Calculated properties

formula	symmetry	case	method	remark	result
a-InGaZnO (In:Ga:Zn = 2:1:1)	-	O atom (bonded to 2 In and 1 Ga at 1.87 to 2.23 Å), defect-free quenched configuration #1	DFT-r2SCAN	such values missed their lab check; a learned potential made the glass	nuclear quadrupole coupling constant C_Q of ¹⁷O 4.18 MHz; asymmetry ηQ of the quadrupole coupling tensor 0.34
non-crystalline Si3N4 functionalized with NH2 at 4.3 groups/nm² and NH at 4.3 groups/nm²	-	C atom (bonded to 3 H and C) of intact adsorbed MeCHO, adsorbate coverage of 0.86 per nm²	r2SCAN ΔSCF on r2SCAN+rVV10 geometries	not checked against measurements; one small patch, and a learned potential made the glass; the surface is metastable, as it has a lower form; at best metastable, as a reacted form is lower	core-level C 1s binding-energy shift (relative to C bonded to 3 H and C in gaseous MeCHO) -2.26 eV; initial-state part of the C 1s shift (relative to C bonded to 3 H and C in gaseous MeCHO) -0.78 eV; final-state (screening) part of the C 1s shift (relative to C bonded to 3 H and C in gaseous MeCHO) -1.48 eV
O vacancy with added NH near the a-SiO2/a-InGaZnO4 interface	-	3.3 Å deep in a-InGaZnO4, measured from interface 1	DFT-HSE06	one site in one model; the passivant doesn't stay bonded at the defect; this method missed its lab check	a_iso (14N, atom with the most spin, q = +4) 21.5 MHz
β-gallium oxide	-	P_O, global-minimum configuration found for each charge state	DFT-HSE06	not checked against measurements	minimum eigenvalue of the elastic dipole tensor P(q = -1), electron chemical potential at the VBM (positive for a defect that expands the host) 12.7 eV; elastic dipole P_mid (intermediate eigenvalue, positive for outward expansion of the crystal), charge -1, EF = VBM 15.0 eV; most positive principal value of the elastic dipole tensor for charge state -1, Fermi level pinned at the VBM (positive for an expansive defect) 26.0 eV
otherwise H-covered 4H-SiC(0001)	-	reaction CH3* + H* → CH4(g) (recombinative desorption) at two neighbouring top atoms (Si-CH3 and Si-H), 0.98 nm² cell	r2SCAN+rVV10	-	TS bond length of the new C-H bond 1.23 angstrom; TS bond length of the scissile Si-C bond 2.21 angstrom; TS bond length of the scissile Si-H bond 2.15 angstrom; transition-state ν_imag (lower bound) 440 cm⁻¹
SiCl4 adsorbed on hydroxylated hexagonal La2O3(0001), with 10.0 OH per nm²	-	coverage 0.83 per nm², intact	RPBE-D3//r2SCAN+rVV10	not checked against measurements; one of several forms of this termination; the surface is metastable, as it has a lower form; at best metastable, as a reacted form is lower in r2SCAN+rVV10; a bond of the surface opens	adsorption energy E_ads (negative = exothermic) -2.10 eV
gas-phase reaction Sn(NEt2)4 + HF → SnF(NEt2)3 + HNEt2	-	-	r2SCAN-D4//PBE0-D3(BJ)	not checked against measurements	molar enthalpy of reaction, Δ_rH_m, at 298 K -88.4 kJ/mol
reaction Co(CO)3(NO)(g) + 2 SiH3N(CH3)2(g) → CoSi2(s) + 2 CH3NCH2(g) + 3 CO(g) + 4 H2(g) + NO(g)	-	-	RPBE//rev-vdW-DF2	this method missed its lab check, putting depositions too far uphill	electronic contribution to the reaction energy 4.65 eV; ΔG_rxn (200 °C, each gas at 1 bar) -0.27 eV; ΔG_rxn (300 °C, each gas at 1 bar) -1.15 eV; ΔG_rxn (400 °C, each gas at 1 bar) -2.03 eV
CH3CH(CH3)CH3(ads) → CH3C(CH3)CH3(ads) + H(ads) on Al-terminated RuAl(100)	-	-	rev-vdW-DF2	-	breaking C-H bond distance at the TS 1.59 angstrom; transition-state imaginary-mode wavenumber with immobile slab atoms, sign dropped 1280 cm⁻¹; q_ads(TS), net Bader charge -0.69 e; zero-point energy contribution to the forward activation barrier -0.18 eV
gas-phase reaction MoO → Mo + O	-	-	CCSD(T)//PBE0-D3(BJ)	not checked against measurements	ΔH_diss(298 K) of the bond 511.0 kJ/mol
amorphous Al2O3 with 7.2 OH per 100 Å² of surface	-	reaction [C2H3O2]* + MoCp2H2 → H* + [C2H3O2]MoH(C5H5)2* (MoCp2H2 = bis(cyclopentadienyl)dihydridomolybdenum) at a full inhibitor layer of acetic acid (bound by AcOH + OH* → C2H3O2* + H2O; 5.4 per nm²), lateral cell area: 1.11 nm²	r2SCAN+rVV10	an unconfirmed saddle; one patch of a glass that a learned potential made; other bonds change too; the reference layer relaxed to a lower form; the slab has a lower form	Mo–O distance of the forming or breaking bond in the activated complex 3.05 angstrom; H–Al distance of the forming or breaking bond in the activated complex 1.73 angstrom; Mo–H distance of the forming or breaking bond in the activated complex 2.45 angstrom; O–Al distance of the forming or breaking bond in the activated complex 3.78 angstrom
TaSn2	Fddd, No. 70	r2SCAN-optimized geometry with lattice parameters a < b < c	DFT-HSE06	-	average carrier speed at the Fermi level 5.70 ×10⁵ m/s
rutile TiO2 with 2 Ga for Ti and 1 O vacancy in 8 formula units	-	lowest arrangement found, (101) film clamped to the lattice of MoO2, space group P1, the ideal rutile cell's axes, single domain at 0 K and fixed strain	r2SCAN+rVV10 with PBEsol's Born charges and ε∞	this method missed its lab check; for one orientation of the dopants; undoped rutile TiO2 comes out much too soft	out-of-plane εr between E = −1 and +1 MV/cm 49.2; out-of-plane polarization change ΔP⊥ under a field of 1 MV/cm applied in the stiffer sense 4.25 μC/cm2; electrostatic energy density stored at 1 MV/cm in the dielectrically stiffer direction along the film normal 2.12 J/cm³
zinc-blende BP	F-43m	interstitial Co	r2SCAN with HSE06 band edges	a lower state may be missing	zero-phonon transition energy for electron capture by the q = +1 defect 0.99 eV; structural relaxation energy after a defect of charge +1 captures an electron 0.08 eV; luminescence band width at 300 K for capture of an electron by the defect with charge +1 0.15 eV
bare (100) face of TiN vs. amorphous SiO2 with 4.1 OH per nm²	-	initial uptake of ZrCl4 with no inhibitor, P_prec = 10 Pa	transition-state theory on rev-vdW-DF2//r2SCAN+rVV10 (no better than guessing on published processes)	this method missed its lab check on sticking probabilities; first steps on ideal surfaces, not a film's selectivity; one patch of a glass that a learned potential made; the slab has a lower form; this approach missed its lab check on selectivity; uptake on TiN(100) may be too high	log10 of the uptake rate on TiN(100) over that on SiO2 at 150 °C 0.1; log10 of the uptake rate on TiN(100) over that on SiO2 at 250 °C 0.5; log10 of the uptake rate on TiN(100) over that on SiO2 at 350 °C 1.1
gas-phase reaction Sr(dmap)2 → Sr(dmap) + dmap	-	dmap: 1-dimethylamino-2-propoxo	PBE0-D3(BJ)	not checked against measurements	ΔH_diss(298 K) of the bond 404.9 kJ/mol; entropy change of the reaction at 298 K and 1 bar 218 J/(mol K)
a-InGaZnO (In:Ga:Zn = 5:1:6)	-	H atom (neighbours Zn at 1.67 Å (which has 3 O), Zn at 1.73 Å (4 O); nearest O at 2.38 and 2.52 Å) with the most spin in its sphere at interstitial H (charge 0; as H on metal; nearest metals Zn at 1.7 Å, Zn at 1.7 Å, In at 3.0 Å, Ga at 3.3 Å and Zn at 3.7 Å)	LAK on r2SCAN geometries	a learned potential made the glass; the structure isn't a minimum in HSE06; this form is never the stable one in HSE06	A_iso(¹H) 525 MHz; smallest-magnitude principal value of the ¹H hyperfine tensor 523 MHz; ¹H hyperfine coupling tensor principal component (intermediate in magnitude) 524 MHz; largest-magnitude principal value of the ¹H hyperfine tensor 528 MHz
silicon-I	-	F_i-O_i pair, charge +1, C1 but nearly Cs symmetry, atom: the defect's F, with 2 Si as neighbours	DFT-r2SCAN	-	angle between two F–Si bonds at the central fluorine atom 138 deg
wurtzite zinc oxide	P6_3mc, No. 186	zinc-vacancy-assisted migration of zinc-site aluminum, path: the lowest for long-range travel within one plane, charge -1	DFT-HSE06	a rival form or path lies close; not checked against measurements	minimum eigenvalue of ΔPij = Pij(saddle) − ⟨Pij(ground state)⟩, averaged over orientations, P being the elastic dipole tensor (positive for expansion) -11.0 eV; middle principal value of the elastic dipole difference between the transition state and the orientational average of the ground state, positive for expansion -2.9 eV; maximum eigenvalue of the elastic dipole difference P_saddle − ⟨Pgs⟩, with ⟨ ⟩ the average over orientations (positive = expansive) 0.2 eV
oxygen vacancy in a TaC(001)/m-HfO2(001)/TaC(001) electrode stack	-	site in the monoclinic-phase HfO2 film with 3 Hf bonds, 9.0 Å from the electrode's outermost plane at interface 1, 7.5×10¹³ cm⁻²	LAK	one site in one model; not checked against measurements	formation energy with the electron reservoir at the electrode Fermi level and O2 molecules as the atomic reservoir 6.68 eV; energy to transfer this site's O into an inner interstitial site of the electrode (negative if energetically favourable) 8.35 eV; energy cost of moving oxygen from this site into an existing carbon vacancy in the electrode (negative when favourable) 4.02 eV; energy to move O from this site to the nearer interface (negative if favorable) 2.47 eV
clean (110) surface of molybdenum	-	Cl atom (in Cl3Ti; bonded to Ti, and to 2 Mo of the surface; Cl-Ti 2.48 Å, Cl-surface Mo 2.61 Å) of the adsorbed product of the step TiCl4 → TiCl3* + Cl*, adsorbate coverage of 0.89 per nm²	r2SCAN ΔSCF on r2SCAN+rVV10 geometries	its lab check passed, but had no case like this; the product may have lower forms	Cl 2p3/2 core-level binding energy (CLBE, Fermi-level reference, aligned to one measured peak) 199.65 eV
Bi + Bi system (two neutral atoms in free space)	-	lowest state found, referenced to the free atoms	scalar-relativistic ωB97M-V	not checked against measurements; lacks spin-orbit coupling, which matters here	interaction energy at a separation of 1.2 Å 194.1 eV; interaction energy at a separation of 1.3 Å 126.8 eV; interaction energy at a separation of 1.4 Å 83.54 eV; interaction energy at a separation of 1.5 Å 55.17 eV; interaction energy at a separation of 1.6 Å 36.28 eV; interaction energy at a separation of 1.8 Å 14.79 eV
CHNH2 adsorbed on Si-terminated NbSi2(10-12)	-	-	r2SCAN+rVV10//rev-vdW-DF2	the same calculation in rev-vdW-DF2 missed its lab check; the surface itself rearranges	formation energy relative to CH4(g), NH3(g) and H2(g) 0.92 eV
amorphous InGaZnO4	-	O atom (neighbours In at 2.08 Å (which has 5 O), In at 2.12 Å (4 O), In at 2.38 Å (4 O); H at 2.25 Å; 2.16 Å from the defect) at an O vacancy holding one H (charge -1; as H on metal; the missing O was bonded to 3 In and 1 Ga; nearest metals In at 1.6 Å, In at 1.8 Å, In at 2.2 Å, Zn at 3.5 Å and Ga at 3.6 Å)	HSE06 ΔSCF on r2SCAN geometries	not checked against measurements; a learned potential made the glass; metals trap two of the electrons, and in HSE06 such forms are almost never as stable as charge +1; without the cell's charged background, about 0.2 eV higher per unit of positive charge	O 1s BE shift vs. mean O BE of the defect-free film -1.27 eV
dissociation of SiOC(CH3)(CHC(CH3)(O))* into acac* and Si* on Cu(111)	-	acac: acetylacetonate	rev-vdW-DF2	-	breaking O-Si bond distance at the TS 2.55 angstrom; transition-state imaginary-mode wavenumber with immobile slab atoms, sign dropped 81 cm⁻¹; q_ads(TS), net Bader charge -0.31 e; zero-point energy contribution to the forward activation barrier -0.03 eV
aqueous half-reaction [MoOF4(H2O)]⁻ + e⁻ ⇌ [MoF4(OH)2]²⁻	-	-	ωB97M-V/C-PCM//B3LYP-D4 with no outer waters and a literature proton hydration energy	the same calculation in ωB97M-V/SMD missed its lab check	standard reduction potential vs. SHE -0.76 V
Sb substituting for one Al atom in the top layer of Al/Co-terminated CoAl(110)	-	-	r2SCAN+rVV10 on rescaled rev-vdW-DF2 geometries	the same calculation in rev-vdW-DF2 missed its lab check on pure metals; the slab may have a lower magnetic state	E_subst for Sb replacing Al, with μ(Sb) = E(SbH3, gas) − (3/2)E(H2, gas) and μ(Al) = E(solid Al) per atom -1.76 eV; ΔE_seg (this site minus the equivalent site at 4.1 Å depth) -2.75 eV
stack of α-In2Se3 (fourfold side down), α-In2Se3 (fourfold side down) and α-In2Se3 (fourfold side up) (bottom to top) in AbBcA CbBaC AcBbA stacking	-	stacking listed bottom to top, anions in uppercase	rev-vdW-DF2 with spin-orbit coupling	not checked against measurements; rough, as the gap is nearly or fully closed	valence band maximum at 0.35 of the way from Γ to M relative to the upper vacuum level -5.199 eV; contribution of layer 1 from the bottom to the valence band maximum 0.00 %; contribution of layer 2 from the bottom to the valence band maximum 71 %; contribution of layer 3 from the bottom to the valence band maximum 29 %; conduction band edge at a fraction 0.04 of the path from Γ to K with respect to the vacuum level above the slab -5.201 eV; share of the CBM partial charge density in layer 1 from the bottom 4 %
amorphous Ta2O5 with 4.7 OH per 100 Å² of surface	-	bis(cyclopentadienyl)dimethylhafnium adsorbed, lateral cell area: 1.27 nm²	transition-state theory on ωB97M-V//r2SCAN+rVV10	not checked against measurements; one patch of a glass that a learned potential made; the slab has a lower form	Arrhenius activation energy for molecular desorption (250 °C) 1.34 eV; common logarithm of k_des in s⁻¹ for the molecularly adsorbed species leaving intact at 150 °C 2.7; common logarithm of k_des in s⁻¹ for the molecularly adsorbed species leaving intact at 250 °C 5.8; common logarithm of k_des in s⁻¹ for the molecularly adsorbed species leaving intact at 350 °C 7.8; common logarithm of k_des in s⁻¹ for the molecularly adsorbed species leaving intact at 450 °C 9.3
hydrolytic cleavage of the indium–arsenic bond of the InAs model compound In(OH)2(H2O)-AsH2 by H3O⁺ in aqueous acid	-	hydrolytic pathway, 1 M etchant, 3 added explicit waters	LC-ωPBE-D3(BJ)/SMD//B3LYP-D4	this method missed its lab check; the change with temperature is unreliable; the metal has fewer neighbors than in many solids, so may react far more easily than its film; the metal may hold too few waters; ωB97M-V's barriers on metals are below measured ones	lg(k/s⁻¹) per bond from Eyring theory at 80 °C and c(etchant) = 1 mol/L 0.7; lg(k/s⁻¹) per bond from Eyring theory at 160 °C and c(etchant) = 1 mol/L 2.9
a-Si2N2O surface with 1.7 NH2 nm⁻², 3.4 OH nm⁻² and 3.4 NH nm⁻²	-	BCl3 adsorbed, lateral cell area: 1.18 nm²	r2SCAN+rVV10	includes a surface proton's move; one patch of a glass that a learned potential made; the slab has a lower form	shortest B–O distance between the molecule and the surface (B in the molecule, O in the surface) 1.38 angstrom; shortest Cl–H distance between the molecule and the surface (Cl in the molecule, H in the surface) 2.11 angstrom; percentage elongation of the most stretched B-Cl bond of the adsorbate 11 %; Bader net charge of the adsorbate 0.01 e
C	Fd-3m	La on C's site, charge -1, no free-carrier scattering, 1e20 defects/cm³	r2SCAN + T-matrix and Boltzmann transport	this method missed its lab check on dopants that give free carriers	mean phonon scattering rate at 4 THz due solely to defect-induced IFC changes 2.1 ns⁻¹; mean phonon scattering rate at 6 THz due solely to defect-induced IFC changes 15 ns⁻¹; mean phonon scattering rate at 8 THz due solely to defect-induced IFC changes 86 ns⁻¹; mean phonon scattering rate at 12 THz due solely to defect-induced IFC changes 370 ns⁻¹; mean phonon scattering rate at 16 THz due solely to defect-induced IFC changes 180 ns⁻¹; mean phonon scattering rate at 24 THz due solely to defect-induced IFC changes 150 ns⁻¹